r2SCAN gives YBiO₃ (R3c, no. 161) a shear modulus of 27 GPa and a Young's modulus of 68 GPa.
r²SCAN+rVV10 predicts that the (201̄) surface of NaTl₃Te₂ (C2/m, no. 12) (remark: perhaps lowered by a distortion) has a surface energy of 0.20 J/m2.
r2SCAN predicts that the (100) surface of cubic pyrochlore Sc₂Ge₂O₇ has a surface energy of 2.12 J/m2.
r²SCAN+rVV10 gives SmAl₃(BO₃)₄ (R32, no. 155) a volume of 9.1 Å³/atom.
r²SCAN, from the optical spectrum predicts that Tm3Ni3Al (Cmcm) has a plasma energy of the free electrons of 3.28 eV.
r²SCAN+U gives double perovskite Sm₂MgTiO₆ a shear modulus of 95 GPa and a Young's modulus of 240 GPa.
HSE06 predicts that Hg2CdTe2S (Imm2) has a computed least direct gap of 0.34 eV.
r2SCAN gives TaMn₂B₄ (Immm, no. 71) a formation energy of -0.60 eV/atom.
full matrix elements in PBEsol, on HSE06's bands predicts that CsCuAu₂S₂ (C2/m, no. 12) has an electron mobility from full matrix elements of 100 cm²/(V s).
r²SCAN+rVV10 gives the (311) surface of Ca4In3Ge4 (C2/m) a work function of 3.78 eV.
r2SCAN gives Li2Sr3Nb4O13 (I4/mmm) a bulk modulus of 133 GPa.
G0W0 with spin-orbit coupling predicts that CdHfN2 (P3m1) has a computed band gap of 2.02 eV.
PBE0 gives NaErF₄ (I4₁/amd, no. 141) an electronic permittivity of 2.10, a lowest optical vibration at Γ of -33 cm⁻¹ and a highest vibration at Γ, with the longitudinal shift of 476 cm⁻¹.
anisotropic Eliashberg theory in r²SCAN gives BaAgGe (Imm2) a superconducting temperature by anisotropic Eliashberg theory in r2SCAN, with any correction for spin-orbit coupling of 0.0 K.
HSE06 gives Bi₄O₄Se₃ (Amm2, no. 38) a computed band gap of 1.23 eV.
r2SCAN predicts that Y₂Zr₂N₃ (C2/m, no. 12) has a bulk modulus of 158 GPa.